Computed values

According to optB88-vdW//rev-vdW-DF2, the reaction N2H4* → NH2NH* + H* on Mo(321) precovered with 2.4 (Cp) per nm² (1.67 nm² cell) (remark: not checked against measurements; the layer has a lower arrangement that the search missed) has an energy of reaction with all species adsorbed separately of -0.78 eV.